Calculated properties

## Os2Al3 (#139), off-stoichiometric, +0.2 at.% Os
PBEsol + dilute-defect thermodynamics results
remark: the same calculation in r2SCAN missed its lab check on diffusion in compounds; a lower path may exist; uses lower magnetic states in which it wasn't relaxed
effective activation energy at 300 °C of diffusion by the Os vacancy, formation plus migration (in the basal plane): 5.02 eV
effective activation energy at 300 °C of diffusion by the divacancy, formation plus migration (in the basal plane): 5.22 eV
effective activation energy at 300 °C of diffusion by the Os interstitial, formation plus migration (in the basal plane): 6.16 eV